Formula & System & Method & Remark & Film thickness from the topmost atom of the uncoated substrate to the topmost atom of the monolayer, ignoring hydrogen [Å] \\
\hline
bare Cu(111) & ordered monolayer of the thiol C11H24S (R-SH → RS* + ½ H2, R = undecyl), 4.55 molecules per nm², 1 per cell & rev-vdW-DF2 & this kind of calculation missed its lab check; without the metal adatoms that real thiolates bind & 13.0 \\